First-principles data

Compound  Symmetry  System  Functional  Result
NiAs-type molybdenum mononitride  P63/mmc, no. 194  -  PBE  electronic density of states near the Fermi level (within about 0.2 eV) 0.478 states/eV per atom; Fermi-surface average of v_F 6.828 10⁵ m/s
HfZr2Ti2N5  R3m, no. 160  -1.5% (0001) biaxial strain  PBEsol  electronic density of states near the Fermi level (within about 0.2 eV) 0.351 states/eV per atom; average of the two in-plane principal stresses (tension taken as positive) -7.856 GPa
NbSn2S4Se2  P3m1, no. 156  -  PBE+D3(BJ)  electronic density of states near the Fermi level (within about 0.2 eV) 0.278 states/eV per atom
HgAg3  Pm-3m, no. 221  at the lattice parameters of HgTi3  r²SCAN  electronic density of states near the Fermi level (within about 0.2 eV) 0.233 states/eV per atom; Fermi-surface average of v_F 14.23 10⁵ m/s